We ran HISS+SOC on Au$_6$Pd (No. 123) and found that its calculated band gap is 0.00 eV. When Ga$_4$AlSb$_5$ (No. 82) is calculated with r2SCAN, the calculated band gap is 0.73 eV. In experiments on Al0.2Ga0.8Sb (alloy, F-43m), the band gap is 0.94 eV (300 K, cast ingot, p-type 8.6e17 to 2.8e18 cm-3, optical). When BeMg$_3$Te$_3$S (No. 8) is calculated with PBEsol, the calculated band gap is 1.98 eV. When CuAgZnSiSe$_4$ (No. 82) is calculated with HSE06, the calculated band gap is 1.44 eV. When LuInF$_4$ (No. 15) is calculated with DD-RSH-CAM, the calculated band gap is 4.74 eV. When Hf$_2$Ti$_2$CN (No. 6) is calculated with PBEsol, the calculated band gap is 0.00 eV. We ran HSE06 on TiHf$_2$ (No. 65) and found that its calculated band gap is 0.00 eV. When ZrPt2Cu (I4/mmm) is calculated with HISS, the calculated band gap is 0.00 eV.